Calculated properties

monoclinic Ta2O5 [No. 12] | HSE06+BSE | binding energy of the lowest direct exciton: 0.776 eV | energy of the lowest bright exciton: 4.102 eV | onset of strong absorption (10 per μm): 3.960 eV | reflectance at 589 nm: 12.15 % | refractive index at 589 nm: 2.070 [lab value: Ta2O5 (phase not stated): refractive index = 2.27 (at 488 nm)]
monoclinic C5H13Cl3N2Zn [No. 4], under 8 GPa pressure | HSE06+BSE | binding energy of the lowest direct exciton: 1.220 eV | energy of the lowest bright exciton: 5.976 eV | refractive index at 589 nm with excitons: 1.855